{"compound": "CsBa2Cl5", "space_group": "P21/c", "method": "r2SCAN+rVV10", "nearest neighbours (Ba–Cl) [Å]": 3.04, "nearest neighbours (Cs–Cl) [Å]": 3.38}